DFT results

Ga2AlAs3 (space group P3m1, No. 156), (11-20) slab, 10.0 Å film
functional: r2SCAN+rVV10
E_vac − E_CBM: 4.27 eV

HfTiO4 (space group C2/m), (001) surface, 13.1 Å film
functional: r2SCAN meta-GGA
mean nearest-neighbour distance: 1.898 angstrom
geometric slab thickness excluding atomic radii: 11.27 angstrom
minimum atomic pair distance r_min: 1.791 angstrom

ordered GaTe0.5Se0.5, isolated sheet
functional: DFT (PBE)
remark: doubtful
ionization potential: 5.44 eV

ordered In0.8Ga0.2P (space group Imm2, No. 44)
functional: PET-MAD-S 1.6 (machine-learned potential)
volume per atom: 24.5 A^3/atom

Fe2Co (space group Fmmm, No. 69), (100) slab, 5.6 Å film
functional: DFT (PBEsol)
calculated energy gap: 0.00 eV

Ba5SrO6 (space group C2/m, No. 12), rubidium atom occupying a barium lattice site (Rb_Ba) (site 1 of 3), 1 in 10
functional: SCAN
calculated largest gap near EF: 2.681 eV
calculated HOMO-LUMO gap: 0.000 eV

Ti2AgIn (space group P4mm), (110) surface, 4.6 Å film
functional: DFT-LDA
density of electronic states g(E) within roughly 0.2 eV on either side of the Fermi level: 1.469 states/eV per atom

MnCu2 (space group P-3m1, No. 164), (0001) slab, 12.5 Å film
functional: DFT (PBE)
remark: doubtful
density of electronic states g(E) within roughly 0.2 eV on either side of the Fermi level: 1.288 states/eV per atom

LiSn2As2, (11-20) film, about 8 Å thick
functional: r2SCAN meta-GGA
calculated energy gap: 0.00 eV

Ni2Ag3 (space group C2/m, No. 12), (100) slab, 3.8 Å film
functional: DFT (PBEsol)
density of electronic states g(E) within roughly 0.2 eV on either side of the Fermi level: 1.250 states/eV per atom
spin polarisation in the vicinity of the Fermi level: -70.30 %
highest spin magnetic moment among all atomic sites: 0.502 Bohr magnetons

c-Si, (110) slab, 5.8 Å film, hydrogen-capped
functional: revTPSS
E_vac − E_CBM: 3.43 eV

ordered Hf0.5Ti0.5Si2 (space group Amm2, No. 38), (010) slab, 3.6 Å film
functional: DFT (PBE)
remark: doubtful: it includes the strain energy of another functional's geometry
surface energy γ: 1.96 J/m²

CuPt-ordered In0.5Ga0.5Sb, (11-20) slab, 6.7 Å film
functional: DFT (PBE)
remark: doubtful: it includes the strain energy of another functional's geometry
surface energy γ: 0.38 J/m²

ordered AlTa0.5Nb0.5O4 (space group Pnc2, No. 30), tungsten atom occupying a tantalum lattice site (W_Ta), 1 in 4
functional: DFT (PBE)
calculated largest gap near EF: 2.574 eV
calculated HOMO-LUMO gap: 0.000 eV

Sn2Si5C (space group P-42m, No. 111)
functional: DFT (PBEsol)
remark: doubtful: the cell and its end members may not have kept one structure
alloy formation enthalpy from the P-43m parent compounds Sn3Si5 and Si5C3: 222.0 meV/atom

Mo6PtAl (space group Pm-3, No. 200), copper atom occupying a platinum lattice site (Cu_Pt), 1 in 4
functional: DFT (PBEsol)
density of electronic states g(E) within roughly 0.4 eV on either side of the Fermi level: 0.662 states/eV per atom